First-principles data

* CuSiTh (P6$_{3}$/mmc): DFT (PBE) calculated bandgap energy 0.00 eV
* Sr2PtGaGe2 (P3m1): r2SCAN+rVV10 ΔH$_{f}$ -0.79 eV atom⁻¹